Calculated properties

According to r2SCAN+rVV10, P63mc CdSe(10-10) on P3221 CaIr2P2(10-10) has a W_sep of 1.14 J/m2, a minimum interfacial distance of 2.53 Å and an interface dipole of 1.37 eV.

At the r2SCAN+rVV10 level, cubic ZnSe(100) covered by tetragonal AgIn5Se8(001), coincidence cell 2 shows a W_sep of 0.711 J/m2, a minimum interfacial distance of 2.56 Å and an interface dipole of -1.09 eV.

At the r2SCAN+rVV10 level, cubic YPt3(111) covered by fcc Ag(111) shows a W_sep of 2.86 J/m2, a minimum interfacial distance of 2.85 Å and a contact potential difference Φ(Ag) − Φ(YPt3) of 0.0670 eV.

At the r2SCAN+rVV10 level, cubic Si(100) covered by cubic SrS(100) shows a W_sep of 0.706 J/m2, a minimum interfacial distance of 2.28 Å and an interface dipole of -2.15 eV.

At the r2SCAN+rVV10 level, cubic LaAlO3(110) covered by fcc Cu(111), coincidence cell 2 (remark: this method failed a lab check: work of separation) shows a W_sep of 1.12 J/m2.

According to r2SCAN+rVV10, fcc Pd(111) covered by rhombohedral As(0001) has a W_sep of 2.20 J/m2, a minimum interfacial distance of 2.34 Å and a contact potential difference Φ(As) − Φ(Pd) of -0.915 eV.

According to r2SCAN+rVV10, rhombohedral SrCN2(11-20) covered by monoclinic ZnWO4(010) has a W_sep of 0.960 J/m2, a minimum interfacial distance of 1.92 Å and an interface dipole of 1.20 eV.

At the r2SCAN+rVV10 level, the HfO2(111) (baddeleyite structure)–Sn(100) interface (remark: this method failed a lab check: a work of adhesion's change between two substrates) shows a W_sep of 0.500 J/m2, an effective work of adhesion min(W_sep, 2γ_metal) of 0.499 J/m2 and a Young–Dupré contact angle of 99.2 degrees.

At the r2SCAN+rVV10 level, cubic RuAl(100) covered by monoclinic TiO(20-1) shows a W_sep of 6.03 J/m2, a minimum interfacial distance of 2.08 Å and a contact potential difference Φ(TiO) − Φ(RuAl) of -1.58 eV.

At the r2SCAN+rVV10 level, tetragonal TiAlN2(001) [rock salt (100)] covered by AlB2-type YSi2(11-20) shows a W_sep of 1.64 J/m2, a minimum interfacial distance of 1.94 Å and a contact potential difference Φ(YSi2) − Φ(TiAlN2) of 2.14 eV.

According to r2SCAN+rVV10, hexagonal CuScO2(10-10) covered by hexagonal Pt2Si3(0001) (remark: this method failed a lab check: work of separation) has a W_sep of 1.77 J/m2.

At the r2SCAN+rVV10 level, orthorhombic Ba2ZnAs2(010) covered by cubic GeTe(100) shows a W_sep of 0.759 J/m2, a minimum interfacial distance of 2.56 Å and an interface dipole of 1.89 eV.

At the r2SCAN+rVV10 level, tetragonal AgInS2(101) covered by rhombohedral CuInO2(01-12) shows a W_sep of 0.751 J/m2, a minimum interfacial distance of 2.13 Å and an interface dipole of -0.400 eV.

At the r2SCAN+rVV10 level, tetragonal GeO2(110) covered by cubic PbSe(110), coincidence cell 2 shows a W_sep of 0.876 J/m2, a minimum interfacial distance of 2.34 Å and an interface dipole of -1.42 eV.

According to r2SCAN+rVV10, tetragonal MoO2(101) covered by hcp Os(0001) has a W_sep of 3.55 J/m2 and a minimum interfacial distance of 2.02 Å.

According to r2SCAN+rVV10, α-MoB(001) covered by hexagonal Mg(10-10) has a W_sep of 2.46 J/m2, a minimum interfacial distance of 2.20 Å and a contact potential difference Φ(Mg) − Φ(MoB) of -1.05 eV.